r²SCAN predicts that YNi6Zn6 in Immm has an Y 4d electron count per atom (filled states) of 2.6, a barycentre of the filled part of the Y 4d band referenced to the Fermi energy of -2.80 eV, a Ni 3d electron count per atom (filled states) of 9.0, a barycentre of the filled part of the Ni 3d band referenced to the Fermi energy of -1.75 eV, a Zn 3d electron count per atom (filled states) of 10 and a barycentre of the filled part of the Zn 3d band referenced to the Fermi energy of -7.40 eV.